DFT results

Compound & Symmetry & Case & Functional & Remark & Result \\
\hline
PdPtTi$_{2}$ & Pm & - & EAM (force field) & doubtful & bulk modulus 152 GPa \\
In4SiO8 & C2/m & at 8 GPa & PBEsol & - & electron effective mass 0.22 electron masses \\
La$_{2}$Te$_{2}$S & R$\bar{3}$m & -3% biaxial strain in the (0001) plane & HSE06+D3 & - & computed band gap 1.40 eV \\
PbZnSeTe & P3m1 & - & r2SCAN & - & volume 32.7 Å³ per atom \\
ZnNiO$_{2}$ & R3m & spins up-down-up-down & r2SCAN & - & density of states within about 0.4 eV of the Fermi level 0.429 states/eV per atom; largest spin moment on one atom 1.517 μB; energy relative to the parallel start 111.1 meV per Ni atom \\
BaAgGa3 & I4mm & - & LDA & - & density of states within about 0.2 eV of the Fermi level 0.432 states/eV per atom \\
PbGe$_{4}$SiN$_{8}$ & I$\bar{4}$ & +1.6% uniaxial strain along [001] & PBEsol & - & volume 12.0 Å³ per atom \\
C$_{10}$H$_{12}$Br$_{2}$CuN$_{4}$O$_{2}$ & P$\bar{1}$ & at 2 GPa & Hartree-Fock & - & magnetic moment 0.03 μB per atom \\